Computed values

Calculations on AlN, layered hexagonal, buckling suppressed by constraint, cation-site dopants Mg (25%) and Ge (25%) (stress-free, one quasi-random Al24Mg12Ge12N48 cell) with HSE06 on r2SCAN+rVV10 geometries (remark: this method missed its lab check) yield a calculated VBM–CBM gap (counting any defect levels) of 2.27 eV.

Calculations on polar orthorhombic (Pca21) HfO2 with In on 6.25% of the cation sites and compensating vacancies on 1.56% of the O sites ((111) film at +2% biaxial strain, one quasi-random Hf30In2O63 cell, lowest unconstrained path found for polarization reversal in 32 formula units) with HSE06 on r2SCAN+rVV10 geometries yield a calculated VBM–CBM gap (at the transition state) of 5.14 eV.

With HSE06 on r2SCAN+rVV10 geometries, we obtain for a bilayer of HfSSe (S-Hf-Se from the bottom) on HfSSe (Se-Hf-S from the bottom) in AcB CaB stacking (sites lettered from the bottom, anions in capitals) (remark: not checked against measurements) a calculated VBM–CBM gap of 1.48 eV.

With HSE06 on r2SCAN+rVV10 geometries, we obtain for yttrium-doped Hf₀.₇₅Zr₀.₂₅O₂ in the polar Pca2_1 phase, Y on 12.5% of cation sites with compensating V_O on 3.12% of O sites (stress-free, one quasi-random Hf21Zr7Y4O62 cell, lowest unconstrained path found for polarization reversal in 32 formula units) a calculated VBM–CBM gap (at the transition state) of 5.51 eV.

With HSE06 on r2SCAN+rVV10 geometries, we obtain for AlN, layered hexagonal, buckling suppressed by constraint, cation-site dopants Ca (8.33%) and Ti (8.33%) (clamped to the wurtzite phase's (0001) plane at -2% biaxial strain, one quasi-random Al40Ca4Ti4N48 cell) (remark: this method missed its lab check) a calculated VBM–CBM gap (counting any defect levels) of 2.26 eV.

With HSE06 on r2SCAN+rVV10 geometries, we obtain for (Ba, Mo):HfO₂, antipolar orthorhombic Pbca, Ba/(all cations) = 6.25%, Mo/(all cations) = 6.25% (stress-free, one quasi-random Hf28Ba2Mo2O64 cell) (remark: not checked against measurements) a calculated VBM–CBM gap (counting any defect levels) of 2.56 eV.

Calculations on zinc blende ZnO doped with Al on 4.17% of cation sites, charge-compensated by cation vacancies on 2.08% of cation sites (stress-free, one quasi-random Zn45Al2O48 cell) with DFT-PBEsol (remark: the same calculation in HSE06 missed its lab check) yield a calculated VBM–CBM gap (counting any defect levels) of 0.57 eV.

Calculations on antipolar orthorhombic (Pbca) Hf0.25Zr0.75O2 with Si on 6.25% of the cation sites (stress-free, one quasi-random Zr23Hf7Si2O64 cell) with r2SCAN+rVV10 (remark: not checked against measurements) yield a calculated VBM–CBM gap (counting any defect levels) of 4.06 eV.

With HSE06 on r2SCAN+rVV10 geometries, we obtain for wurtzite Al₀.₆₇Sc₀.₃₃N co-doped with 4.17% C and 4.17% O on the anion sublattice (stress-free, one quasi-random Al32Sc16C2N44O2 cell, uniform polarization reversal through the layered hexagonal structure) a calculated VBM–CBM gap (at the transition state) of 2.38 eV.

Calculations on polar orthorhombic (Pca21) HfO2 with Ho on 6.25% of the cation sites and compensating vacancies on 1.56% of the O sites (stress-free, one quasi-random Hf30Ho2O63 cell) with HSE06 on r2SCAN+rVV10 geometries (remark: not checked against measurements; 4f levels left out) yield a calculated VBM–CBM gap (counting any defect levels) of 4.92 eV.

Calculations on GaN, layered hexagonal, buckling suppressed by constraint, cation-site dopants Ca (8.33%) and Si (8.33%) (clamped to the wurtzite phase's (0001) plane at +2% biaxial strain, one quasi-random Ga40Ca4Si4N48 cell) with DFT-PBEsol (remark: the same calculation in HSE06 missed its lab check) yield a calculated VBM–CBM gap (counting any defect levels) of 1.45 eV.

With DFT-PBEsol, we obtain for strontium-doped Hf₀.₅Zr₀.₅O₂ in the polar Pca2_1 phase, Sr on 3.12% of cation sites with compensating V_O on 1.56% of O sites (clamped to the polar phase's (001) plane at +2% biaxial strain, in its own lowest orientation, one quasi-random Zr16Hf15SrO63 cell) (remark: not checked against measurements) a calculated VBM–CBM gap (counting any defect levels) of 3.61 eV.

Calculations on layered hexagonal (held flat) GaN with In on 16.7% of the cation sites (clamped to the wurtzite phase's (0001) plane at -3% biaxial strain, one quasi-random Ga40In8N48 cell) with HSE06 on r2SCAN+rVV10 geometries (remark: this method missed its lab check) yield a calculated VBM–CBM gap (counting any defect levels) of 2.28 eV.

With HSE06 on r2SCAN+rVV10 geometries, we obtain for antipolar o-Hf₀.₇₅Zr₀.₂₅O₂ (Pbca) with 12.5% Sc cation substitution compensated by 3.12% vacancies on the O sublattice (stress-free, one quasi-random Hf21Zr7Sc4O62 cell) (remark: not checked against measurements) a calculated VBM–CBM gap (counting any defect levels) of 5.25 eV.

Calculations on cubic rocksalt (B1) GaN with magnesium and germanium substituting 16.7% and 16.7% of the cations, respectively (stress-free, one quasi-random Ga32Mg8Ge8N48 cell) with HSE06 on r2SCAN+rVV10 geometries (remark: this method missed its lab check) yield a calculated VBM–CBM gap (counting any defect levels) of 2.14 eV.

With DD-PBE0 on r2SCAN+rVV10 geometries, we obtain for perovskite SrHfO3 with 2 Na for Sr and 1 O vacancy in 8 formula units (lowest arrangement found, stress-free, space group Pm) (remark: not checked against measurements) a calculated VBM–CBM gap of 4.87 eV.

Calculations on polar orthorhombic (Pca21) Hf₀.₅Zr₀.₅O₂ with Sr on 6.25% of the cation sites and W on 6.25% of the cation sites (stress-free, one quasi-random Hf14Zr14Sr2W2O64 cell) with DFT (LDA) (remark: not checked against measurements) yield a calculated VBM–CBM gap (counting any defect levels) of 2.55 eV.

With HSE06 on r2SCAN+rVV10 geometries, we obtain for non-polar orthorhombic Hf₀.₇₅Zr₀.₂₅O₂ (space group Pbcn) doped with 12.5 cat.% Ga and charge-balanced by oxygen vacancies on 3.12% of oxygen sites (stress-free, one quasi-random Hf21Zr7Ga4O62 cell) (remark: not checked against measurements) a calculated VBM–CBM gap (counting any defect levels) of 5.41 eV.

Calculations on wurtzite AlN with Ga on 8.33% of the cation sites and Y on 8.33% of the cation sites (stress-free, one quasi-random Al40Ga4Y4N48 cell) with HSE06 on r2SCAN+rVV10 geometries (remark: this method missed its lab check) yield a calculated VBM–CBM gap (counting any defect levels) of 4.69 eV.

With DD-PBE0 on r2SCAN+rVV10 geometries, we obtain for anatase-phase TiO₂ with 1 Ti replaced by W and 2 O replaced by N in a cell of 16 formula units (lowest arrangement found, stress-free, space group Pm) (remark: not checked against measurements) a calculated VBM–CBM gap of 2.99 eV.

With HSE06 on r2SCAN+rVV10 geometries, we obtain for polar orthorhombic ZrO₂ (space group 29) with a cation-site Ti fraction of 12.5% (clamped to the polar phase's (001) plane at -2% biaxial strain, in its own lowest orientation, one quasi-random Zr28Ti4O64 cell) (remark: not checked against measurements) a calculated VBM–CBM gap (counting any defect levels) of 4.63 eV.

Calculations on a bilayer of H-WSeTe (Se-W-Te from the bottom) on H-WSeTe (Te-W-Se from the bottom) in AbA BcB stacking (sites lettered from the bottom, anions in capitals) with HSE06 on r2SCAN+rVV10 geometries (remark: not checked against measurements) yield a calculated VBM–CBM gap of 1.31 eV.

With HSE06 on r2SCAN+rVV10 geometries, we obtain for AlN (wurtzite), Ca content 16.7% and Zr content 16.7% of cation sites ((0001) film at -2% biaxial strain, one quasi-random Al32Ca8Zr8N48 cell, uniform polarization reversal through the layered hexagonal structure) a calculated VBM–CBM gap (at the transition state) of 2.43 eV.

Calculations on polar Pca2₁ ZrO₂ with cation-site La and anion-site H fractions of 3.12% and 1.56% respectively (stress-free, one quasi-random Zr31LaO63H cell, uniform polarization reversal with the polar and spacer layers swapping roles) with HSE06 on r2SCAN+rVV10 geometries yield a calculated VBM–CBM gap (at the transition state) of 5.57 eV.